{"compound": "tetragonal YIrInGa4", "space_group": "P4/mmm", "method": "SevenNet-l3i5 (machine-learned potential)", "lowest optical phonon frequency at Γ (imaginary shown as negative) [cm-1]": 52.32}